First-principles data

* pristine TiN(100), reaction MoCl5 → MoCl4* + Cl* at a full inhibitor layer of bis(dimethylamino)dimethylsilane (bound by SiMe2(NMe2)2 → SiC4H12N* + C2H6N*; 1.1 per nm²), less one molecule per cell,, lateral cell area 1.78 nm², under 10 Pa of gas: transition-state theory on optB88-vdW//r²SCAN+rVV10 (remark: not checked against measurements; the product can fall back, so it assumes a further step that takes 1 s; with estimated vibrations) log10 of the net turnover frequency in s⁻¹ at 250 °C, neglecting competing reactions 3.0, log10 of the net turnover frequency in s⁻¹ at 400 °C, neglecting competing reactions 2.5, log10 of the net turnover frequency in s⁻¹ at 550 °C, neglecting competing reactions 2.1
* SiOCH, modeled as methylated amorphous SiO2 with 2.8 Si-CH3 and 1.4 OH per nm², reaction Ru(tmm)(CO)3 → Ru(tmm)(CO)2* + CO (Ru(tmm)(CO)3 = tricarbonyl(trimethylenemethane)ruthenium) at a full inhibitor layer of butyltrihydroxysilane (bound by Si(nBu)(OH)3 → SiC4H11O3* + H*; 2.8 per nm²), less one molecule per cell,, lateral cell area 1.45 nm², under 10 Pa of gas: transition-state theory on ωB97M-V//r²SCAN+rVV10 (remark: not checked against measurements; from a constrained structure, not a true saddle; one patch of a glass that a learned potential made; the slab may have a lower form; with estimated vibrations) log10 of the net turnover frequency in s⁻¹ at 150 °C, neglecting competing reactions -14.3, log10 of the net turnover frequency in s⁻¹ at 250 °C, neglecting competing reactions -11.7, log10 of the net turnover frequency in s⁻¹ at 350 °C, neglecting competing reactions -9.9
* bare Ru(0001), reaction RuO4 → RuO3* + O* at a full inhibitor layer of isopropanol (bound by iPrOH → C3H7O* + ½ H2; 3.8 per nm²), 1.57 nm² cell, gas at 10 Pa: transition-state theory on rev-vdW-DF2//r²SCAN+rVV10 (remark: not checked against measurements; an upper limit; the inhibitors move aside, over an unknown barrier; with estimated vibrations) log10 of the net turnover frequency in s⁻¹ at 150 °C, neglecting competing reactions 4.3, log10 of the net turnover frequency in s⁻¹ at 250 °C, neglecting competing reactions 4.3, log10 of the net turnover frequency in s⁻¹ at 350 °C, neglecting competing reactions 4.2
* amorphous Si3N4 with 4.3 NH2 and 4.3 NH per nm², reaction N-H* + MoO2Cl2 → N-MoO2Cl* + HCl at a full inhibitor layer of benzoic acid (bound by PhCOOH + NH2* → C7H5O2* + NH3; 4.3 per nm²), 1.16 nm² cell, gas at 10 Pa: transition-state theory on HSE06-D3(BJ)//r²SCAN+rVV10 (remark: not checked against measurements; an unconfirmed saddle; its edge-sharing tetrahedra may be unusually reactive; one patch of a glass that a learned potential made; the slab has a lower form; with estimated vibrations) log10 of the net turnover frequency in s⁻¹ at 250 °C, neglecting competing reactions -19.3, log10 of the net turnover frequency in s⁻¹ at 400 °C, neglecting competing reactions -15.1, log10 of the net turnover frequency in s⁻¹ at 550 °C, neglecting competing reactions -12.3